Computed values

| formula | symmetry | case | functional | remark | result |
|---|---|---|---|---|---|
| gaseous [InF3]2 | - | name: indium trifluoride dimer | binary-encounter-Bethe (BEB) theory on G0W0 levels//ωB97X-D3(BJ) | not checked against measurements | electron energy E$_{max}$ at peak ionization cross section 120 eV |
| C | Fd-3m | Y$_{C}$, net spin 1 μB at charge 0 and 0 μB at charge -1 | r2SCAN | this method missed its lab check | trap level E$_t$ − E$_v$ (0/-) 1.91 eV; trap depth E$_c$ − E$_t$ (0/-) 2.44 eV |